Calculated properties

We ran HSE06-D3(BJ)//r2SCAN+rVV10 with a ωB97M-V cluster correction on the reaction Mg-O-H* + Zr(NMe2)4 → Mg-O-Zr(NMe2)3* + HNMe2 (next cycle's ligand exchange; following O-H* + MgCp2 → O-Mg(C5H5)* + CpH and then O-Mg(C5H5)* + H2O → O-Mg(OH)* + CpH; the grafted Mg is bonded to two O and one OH of the surface) on (101)-oriented alpha-cristobalite SiO2 with a silanol number of 4.9 OH/nm2 (all single silanols) (periodic cell with a 1.63 nm² cross section) (remark: not checked against measurements; includes a rearrangement of the surface; the starting surface has a lower form) and found that its reactant adsorption energy (negative if bound) is -2.08 eV.

When the etch step F2(g) → 2 F (together on a further Si), with the surface's Si-Si and Si-H parted, and Si-H formed (the first reaction of F2 near the Si-Si dimer bond of (*Si)2(*SiH)SiF) on Si(100)-(2×1), with one H on each dimer atom (1.18 nm² cell) is calculated with rev-vdW-DF2//r2SCAN+rVV10 (remark: not checked against measurements), the adsorption energy before reaction (negative if bound) is -0.12 eV.

We ran r2SCAN+rVV10 on the reaction N-SiH2Me* + NH3 → N-SiHMe(NH2)* + H2 (co-reactant's ligand exchange; following N-H* + SiH3Me → N-SiH2Me* + H2; the grafted Si is bonded to one NH of the surface) on β-phase Si3N4(0001) at coverages of 6.0 NH2 nm⁻² and 6.0 NH nm⁻² (periodic cell with a 1.50 nm² cross section) (remark: not checked against measurements) and found that its reactant adsorption energy (negative if bound) is -0.32 eV, its energy of reaction ΔE_r (reactants and products both separated) is -0.47 eV, its energy of the separated products relative to the separated reactants for the best site identified is -0.55 eV, its relative energy of the adsorbed product state before desorption (separated reactants = 0) is -0.53 eV and its desorption energy of the gas-phase product is 0.06 eV.

When the reaction GeCl4(g) → GeCl3* + Cl* (dissociative adsorption) at the two atoms of one dimer (bare Ge and bare Ge) on otherwise H-terminated Ge(001)-(2×1) (2.56 nm² slab cell) is calculated with HSE06-D3(BJ)//r2SCAN+rVV10 with a ωB97M-V cluster correction (remark: not checked against measurements), the adsorption energy before reaction (negative if bound) is -0.60 eV and the overall reaction energy, from the separated reactants to the product is -2.68 eV.